Calculated properties

amorphous S53.8Se24.2Sb22 by a learned potential (remark: the network and its density may be an artifact of the potential) => mean coordination 2.257
rhombohedral AlLaO3, complex formed by aluminum-site magnesium and a vacancy on the oxygen sublattice by HSE06 (remark: a level of Mg_Al–v_O may be missing) => binding energy (positive if they attract) (Fermi level at the valence band's top) -0.05 eV, binding energy (positive if they attract) (Fermi level at mid-gap) 0.44 eV, binding energy (positive if they attract) (Fermi level at the conduction band's bottom) 0.11 eV
In3Ir2La3 (P-62m, #189) by r²SCAN => field gradient Vzz (Ir) 28.2 ×10²¹ V/m², field gradient's asymmetry (Ir) 0.00
InLaBa2S5 (Cmc21, #36) by r2SCAN+rVV10 => rms displacement at 298 K (Ba, a) 0.092 Å, rms displacement at 298 K (Ba, b) 0.109 Å, rms displacement at 298 K (Ba, c) 0.109 Å, rms displacement at 298 K (La, a) 0.082 Å, rms displacement at 298 K (La, b) 0.105 Å, rms displacement at 298 K (La, c) 0.103 Å